DFT results

When Cr2Ni (Fmmm, no. 69) is calculated with HSEsol, the calculated energy gap is 0.00 eV.
When SrCaMgTeO6 (Cm, no. 8) is calculated with LDA, the calculated energy gap is 2.85 eV.
We ran r2SCAN on GeSi5 (P3m1, no. 156) and found that its calculated energy gap is 0.73 eV.
We ran PBEsol+SOC on Yb3LuCo8 (P-4m2, no. 115) (remark: 4f levels left out) and found that its calculated energy gap is 0.00 eV.
When HfMoZrCN2 (Cmcm, no. 63) (external pressure of 16 GPa) is calculated with HSE06, the calculated energy gap is 0.00 eV.
When ZrTi2GeO8 (I-4) (on the lattice of Hf2ZrGeO8) is calculated with HSE06, the calculated energy gap is 3.76 eV.
We ran PBEsol on CsPbBr3 (I4/mcm, no. 140) (+1.6% equibiaxial strain in (110), other strain components zero) and found that its calculated energy gap is 1.70 eV.
When Ni4CuAgAl2 (Cmmm, no. 65) is calculated with HISS, the calculated energy gap is 0.00 eV.
When In3GaN4 (P-4m2, no. 115) is calculated with HISS, the calculated energy gap is 1.56 eV.
When Hf2ZrSe4Te2 (P3m1) is calculated with LAK, the calculated energy gap is 0.00 eV.
When CdHg6Se5Te2 (R3m, no. 160) (at the lattice parameters of MgHg6Se5Te2) is calculated with r2SCAN, the calculated energy gap is 0.00 eV.
When In2GaPBi2 (P3m1, no. 156) is calculated with r2SCAN, the calculated energy gap is 0.00 eV.
When Hf3ScP4 (P3m1, no. 156) is calculated with HSE06, the calculated energy gap is 0.00 eV.
We ran LDA on W2Mo (Cmmm, no. 65) and found that its calculated energy gap is 0.00 eV.
We ran HSE06 on YIn4GaN6 (C2/m, no. 12) (at the lattice parameters of ScIn4GaN6) and found that its calculated energy gap is 1.49 eV.
When Ca4SSe3 (Cmmm, no. 65) ((001)-plane biaxial strain: -1.2%) is calculated with DD-RSH-CAM, the calculated energy gap is 3.59 eV.
When LaYMo2N6 (Amm2, no. 38) ((010)-plane biaxial strain: -2.25%) is calculated with HISS, the calculated energy gap is 1.75 eV.
We ran r2SCAN on ScMg3AlO6 (R3m, no. 160) and found that its calculated energy gap is 4.49 eV.
When LuSH (P-6m2) is calculated with AM05, the calculated energy gap is 1.29 eV.
We ran HSE06 on MoNi2Si2 (P4/mbm, no. 127) and found that its calculated energy gap is 0.00 eV.
We ran GW (G0W0 from r2SCAN) on double perovskite Cs2AgScBr6 and found that its calculated energy gap is 5.24 eV.
We ran HSE06 on HfZrPtSe6 (P3m1, no. 156) (+1% equibiaxial strain in (0001), other strain components zero) and found that its calculated energy gap is 0.61 eV.
We ran PBEsol+SOC on ZnCd2STe2 (P3m1) and found that its calculated energy gap is 0.00 eV.
We ran HISS+SOC on HgGaSTe (P-3m1) and found that its calculated energy gap is 0.00 eV.